Calculated properties

HSE06 gives monoclinic Y<sub>2</sub>VO<sub>5</sub> (space group #15) a lattice constant a of 15.04 Å, a lattice constant b of 6.851 Å, a lattice constant c of 10.30 Å and a β of the conventional cell of 121.8 °.
r2SCAN gives the neutral V<sub>Mo</sub> defect (site 2 of 2) in monoclinic MoRuRhCo (space group #6) (32-atom cell, from the pure elements) (remark: doubtful: the cells may be in different spin or electronic states, so their differences needn't come from the stated change) a formation energy of 1.93 eV.
PBEsol predicts that tetragonal ScRhAu<sub>2</sub> (space group #139) has an elastic constant C13 of 132.7 GPa, an elastic constant C33 of 234.4 GPa, an elastic constant C44 of 88.12 GPa, a Poisson's ratio (Hill average) of 0.318, a longitudinal speed of sound in a polycrystal of 4.405 km/s and a transverse speed of sound in a polycrystal of 2.274 km/s.
r2SCAN predicts that hexagonal Au<sub>5</sub>Cu (space group #189) has a volume of 16.7 Å³ per atom.
HSE06 gives a (110) slab of hollandite-type manganese dioxide (6.9 Å film) (remark: not the ground state) a calculated band gap of 1.61 eV. Measurements on bulk MnO2 (α, I4/m) find a band gap of 1.3 eV.
PET-OMAD-S (machine-learned potential) predicts that a (11-20) slab of rhombohedral AlNbC<sub>2</sub> (space group #166) (9.3 Å film) has a surface energy of 2.80 J/m².
r2SCAN predicts that a (001) slab of tetragonal VIr<sub>2</sub> (space group #141) (11.5 Å film) has a density of states within about 0.2 eV of the Fermi level of 0.786 states/eV per atom, a spin polarisation near the Fermi level of 26.65 % and a largest spin moment on one atom of 1.084 μB.
PBEsol predicts that the neutral V<sub>Se</sub> defect (site 5 of 5) in monoclinic Cd<sub>5</sub>HgSe<sub>5</sub>Te (space group #8) (36-atom cell, from the pure elements) has a formation energy of 2.02 eV.